Computed values

## orthorhombic S1 Se1 V1 (110) surface in Imma
DFT (PBEsol) results
remark: perhaps lowered by a distortion
surface energy: 0.27 J/m²